Calculated properties

With rev-vdW-DF2, we obtain for CC(CF3)O adsorbed on Rh(100) (remark: this method missed its lab check) a formation energy relative to CH4(g), H2O(g), HF(g) and H2(g) of 4.97 eV. Calculations on the vacancy-Mn pair (VN–MnGa) in wurtzite GaN (P6_3mc) (energetically preferred configuration in each charge state) with r2SCAN meta-GGA (remark: not checked against measurements) yield a relaxation volume in charge state -1 with the Fermi level at the valence band maximum of -2.8 Å^3, an Ω_rel for q = -1 with EF at the conduction-band minimum of -8.5 Å^3, a biaxial strain coefficient of the formation energy ((001) plane, tensile strain positive) in charge state -1, Fermi energy at the valence-band maximum of 104 meV/%, a strain derivative of the defect formation energy for uniaxial stress along [100] (tensile strain positive), charge state -1, EF at the VBM, minimum over defect orientations of -16 meV/% and a max ∂E_form/∂ε for [100] uniaxial stress, tension positive, maximum taken over orientations, charge state q = -1, εF = VBM of 60 meV/%. Calculations on the reaction Ga(NMe3)* + NMe3(g) → Ga(NMe3)2* at a top Ga atom (originally bonded to 5 F) on 5-fold site on the GaF3(01-12) surface (in-plane supercell area: 2.01 nm2) with RPBE//r2SCAN+rVV10 (remark: not checked against measurements; a state may be metastable) yield a reaction energy of the ligand's uptake of 0.74 eV. With r2SCAN+rVV10 with HSE06 band edges, we obtain for Er incorporated on the Bi sublattice (ErBi) in monoclinic Bi1 Sb1 Te3 (P2/m) (chemically ordered alloy, elemental reservoirs (Δμi = 0 for all species)) (remark: an unsure finite-size correction; the guest's 4f shell is frozen; not checked against measurements) a formation energy for EF in the middle of the band gap of -3.19 eV and a q minimizing the formation energy E_f(q) at EF = Eg/2 above the VBM of 0.00 e. With DFT (PBEsol), we obtain for a lone Au adatom on 3% biaxially compressed Cu(100) (remark: the same calculation in r2SCAN+rVV10 missed its lab check on metal adatoms) a ΔE_ads from the free atom (negative = exothermic) of -3.637 eV. Calculations on the reaction O-H* + O-WF5* → (O)2WF4* + HF (later ligand exchange; following O-H* + WF6 → O-WF5* + HF; the grafted W is bonded to one O of the surface) on α-cristobalite SiO2(101) with 4.9 single silanols per nm² (1.63 nm² cell) with RPBE//r2SCAN+rVV10 (remark: not checked against measurements) yield an energy change of reaction, final state = separated products of 0.68 eV, a reaction energy to the separated products at the best site found of 0.60 eV, a reaction energy ΔE before by-product desorption, products adsorbed of 1.47 eV and an energy of desorption of the gaseous product of -0.79 eV. With r2SCAN molecular dynamics, we obtain for the recoil ejection of Zn from the surface of hydroxylated wurtzite ZnO(0001), with 5.6 bridging OH per nm² (kick along the outward normal to the Zn atom, which has 4 Zn-O bonds to the surface and lies 2.37 Å below the highest atom, 1.08 nm² cell at 0 K, one trajectory after a recoil of 12.24 eV, the departing fragment being the kicked atoms with any ligands that hung on them, less any that have broken away) a total on-site magnetic moment of the departing fragment's atoms at 8.8 fs of 0.00 μ_B, a total on-site magnetic moment of the departing fragment's atoms at 17.8 fs of 0.00 μ_B, a total on-site magnetic moment of the departing fragment's atoms at 28.23 fs of 0.00 μ_B, a total on-site magnetic moment of the departing fragment's atoms at 41.73 fs of 0.14 μ_B, a total on-site magnetic moment of the departing fragment's atoms at 56.73 fs of 0.24 μ_B and a total on-site magnetic moment of the departing fragment's atoms at 73.23 fs of 0.28 μ_B. With r2SCAN+rVV10, we obtain for the band of the antisymmetric C-H stretch of CH2 bonded to C and Zn (mixed with the antisymmetric C-H stretch of CH3 bonded to C; one mode per cell) at the reacting site after the step ZnEt2 → ZnEt* + Et* on bare Ru(0001) (1.0 nm² cell) (remark: the product may have lower forms) an average bond length for the stretching mode of 1.096 angstrom, a Cartesian force constant of the bonded pair projected onto the bond axis of 29.4 eV/Å² and a share of the assigned vibration in the band of 62 %. Calculations on Ta on Hf's site next to interstitial H in monoclinic HfO2 (P21/c) (charge -1, spin 1/2, about C1 symmetry, nucleus: Hf with 7 O at 2.07 to 2.25 Å, 3.49 Å from the atom with the most spin) with HSE06 hybrid DFT (remark: hardly checked against measurements for such a metal; the isotropic part lacks core polarization) yield a hafnium-177 hyperfine interaction tensor eigenvalue closest to zero of 8.23 MHz, a ¹⁷⁷Hf principal hyperfine coupling constant (middle by magnitude) of 8.60 MHz and a largest-magnitude principal value of the ¹⁷⁷Hf hyperfine tensor of 9.07 MHz. Calculations on a Zn atom (neighbours O at 1.92, 1.95, 2.05 and 2.12 Å; nearest metal Zn at 2.80 Å; 2.23 Å from the defect) at interstitial H (charge +1; as a hydroxyl; nearest metals Zn at 2.2 Å, In at 2.5 Å, Zn at 2.5 Å, In at 2.5 Å and In at 2.6 Å) in non-crystalline In–Ga–Zn oxide with [In]:[Ga]:[Zn] = 5:1:6 with r2SCAN ΔSCF (remark: not checked against measurements; a learned potential made the glass; without the cell's charged background, about 0.2 eV higher per unit of positive charge) yield a zinc 2p core-level binding energy minus its mean value in the film without defects of 0.41 eV. Calculations on a free-standing 1.19 nm thick (111) film of Au (Fm-3m) (5 atomic layers, with 6.8 O atoms/nm² adsorbed in an ordered layer on the top face, 300 K, current along [1-21]) with r2SCAN meta-GGA (remark: not checked against measurements; partly reconstructed from the ideal cut; the adsorbed layer is unstable against desorbing as molecules) yield a ballistic conductance per unit width of 9.55 G₀/nm, a Sharvin conductance per unit area of 0.621 ×10¹⁵ S/m², a ballistic conductance per unit area normalised by its bulk value of 0.717, a σ/σ_bulk (same constant τ) of 0.564 and a fraction of the adsorbate-free film's ballistic conductance along the same lattice direction of 0.720. With PBEsol on HSE06 geometries, we obtain for the vacancy-Sn pair (VP–SnIn) in zinc-blende InP (F-43m) (charge +1, spin 1/2, about Cs symmetry, nucleus: In with 4 P at 2.55 to 2.57 Å, 7.27 Å from the atom with the most spin, mean of 2 alike) (remark: this charge is never the stable one) a Voronoi spin population of the atom of 0.012 electrons. Calculations on one impact of a neutral 25 eV Ar atom on (2×1)-reconstructed silicon (100) surface with one bromine atom bonded to each dimer atom (incident along the surface normal, impact point 0.1 Å from the centre of the widest gap among the topmost atoms, path 1.90 Å from Si at 1.2 Å below the top and 0.15 Å from Si at 2.5 Å below the top, substrate at 0 K, snapshot at maximum force on the projectile) with r2SCAN molecular dynamics (remark: the slab is thin for this impact; one trajectory, not a mean) yield a signed depth of the projectile from the uppermost host atom (positive downward) of 1.15 angstrom. With r2SCAN ΔSCF on r2SCAN+rVV10 geometries, we obtain for a surface Ag atom (bonded to 9 Ag, and to C of the adsorbate; 0.1 Å above the adsorbate-free surface's top heavy atom) beside the adsorbed product of the step ZnEt2 → ZnEt* + Et* on bare Ag(111) (coverage 0.87 per nm²) (remark: its lab check passed, but had no case like this; the product may have lower forms) an Ag 3d5/2 BE (vs. EF, one-point calibration to experiment) of 368.10 eV, an Ag 3d5/2 binding energy shift relative to the substrate peak of -0.22 eV, an initial-state term of ΔEB(Ag 3d5/2) relative to the substrate line of 0.02 eV and a screening component of the substrate-referenced silver 3d5/2 binding-energy shift of -0.24 eV. Calculations on the gas-phase dissociative electron attachment e⁻ + PMe2(OiPr) → PMe2⁻ + OiPr with B2GP-PLYP-D3(BJ)//ωB97X-D3(BJ) (remark: not checked against measurements) yield a thermochemical reaction threshold ΔE(0 K) of 3.15 eV. With harmonic transition-state theory on rev-vdW-DF2, we obtain for the reaction SiH3Cl* → SiH2Cl* + H* on Si-terminated MnP-type RhSi(011) (axes b < a < c) precovered with 4.4 CH2CHCH2 per nm² (periodic surface cell of 1.58 square nanometres) (remark: this method missed its lab check on clean surfaces' barriers; the layer rearranges into a higher form than its reference, and a lower one may exist; DFT didn't follow the whole path) a log10(k_rev/s⁻¹) at 300 °C, per site at unit coverages of 0.1 and a common logarithm of the reaction probability per surface collision from the gas phase at 300 °C, layer blocking not included of -7.9. With HSE06 on r2SCAN+rVV10 geometries, we obtain for Zn and Ti co-doped wurtzite GaN (16.7% and 16.7% of cation sites, respectively) (biaxially strained (+2%) (0001) film, single Ga32Zn8Ti8N48 SQS, coherent polarization reversal through the layered hexagonal phase) a calculated VBM–CBM gap (at the transition state) of 2.16 eV. Calculations on gaseous Hf(NEtMe) (name: (ethylmethylamido)hafnium) with G0W0@ωB97X-D3(BJ)//ωB97X-D3(BJ) (remark: not checked against measurements) yield a binding energy of occupied level 7 counted down from the HOMO, degenerate levels counted once of 13.2 eV, a binding energy of occupied level 8 counted down from the HOMO, degenerate levels counted once of 14.0 eV, a binding energy of occupied level 9 counted down from the HOMO, degenerate levels counted once of 14.2 eV, a binding energy of occupied level 10 counted down from the HOMO, degenerate levels counted once of 14.9 eV, a binding energy of occupied level 11 counted down from the HOMO, degenerate levels counted once of 15.8 eV and a binding energy of occupied level 12 counted down from the HOMO, degenerate levels counted once of 16.2 eV. With RPBE//r2SCAN+rVV10, we obtain for the etch step (*Ge)3Ge• + BCl3(g) → (*Ge)3GeCl + BCl2(g) (the dangling bond taking Cl from BCl3) on Ge(111) surface with each topmost Ge atom bonded to one H atom (lateral cell size: 1.25 nm²) (remark: not checked against measurements) a ΣE(isolated products) − ΣE(isolated reactants) of 1.40 eV, an E(adsorbed products) − E(separated reactants) of 1.52 eV and a desorption energy E_des of the volatile product of -0.12 eV. Calculations on inward diffusion of S at the Si-terminated CoSi2(111) surface (2.0 S atoms/nm², from its most stable site up to 2.58 Å deep to that 2.58 to 5.16 Å deep) with rev-vdW-DF2 (remark: not checked against measurements; the thin clean slab is slightly more stable with its upper planes slid; metastable, as a structure with a displaced host atom lies over 1 eV lower; the saddle leads to a state with a displaced host atom; not the effective barrier, as the route passes a lower minimum that would trap the atom) yield a transition-state energy relative to the initial state, excluding zero-point energy of 0.10 eV. Calculations on MoBr3 adsorbed on Si-terminated Mo5Si3(110) with r2SCAN+rVV10//rev-vdW-DF2 (remark: the same calculation in rev-vdW-DF2 missed its lab check on binding energies) yield a G_ads (harmonic), 10 Pa, 200 °C of -3.62 eV, a G_ads (harmonic), 10 Pa, 300 °C of -3.31 eV and a G_ads (harmonic), 10 Pa, 400 °C of -3.01 eV. Calculations on the H-Y pair (H_i–Y_Zr) in ordered Hf0.5Zr0.5O2 (Pc) (polar orthorhombic phase, Hf and Zr in alternate (001) planes, charge +1, spin 1/2, about C1 symmetry, nucleus: Hf with 7 O at 2.09 to 2.26 Å, 2.1 Å from the atom with the most spin) with HSE06 hybrid DFT (remark: a lower, rearranged state exists) yield a Voronoi spin population of the atom of -0.009 electrons, a p-projected spin magnetization within the atom's PAW sphere of -0.001 electrons and a d contribution to the site's PAW-sphere spin magnetisation of -0.009 electrons. Calculations on a free-standing 2.97 nm thick (111) film of OsSi (Pm-3m) (35 atomic layers, both faces Si-terminated, 300 K, current along [1-21]) with RPBE on rescaled r2SCAN geometries (remark: not checked against measurements) yield a ballistic conductance per unit width of 15.4 G₀/nm, a Sharvin conductance per unit area of 0.397 ×10¹⁵ S/m², a ballistic conductance per unit area normalised by its bulk value of 0.815 and a σ/σ_bulk (same constant τ) of 0.563. Calculations on SiGe (F-43m) at 6.25% V occupancy of the Si site (1.5×10²¹ V atoms per cm³) (ordered alloy, neutral dopants in a periodic supercell, undoped r2SCAN lattice parameters, without SOC) with TASK on r2SCAN geometries (remark: not checked against measurements) yield a CBM-referenced L-valley energy of the dopant-free host of 0.541 eV.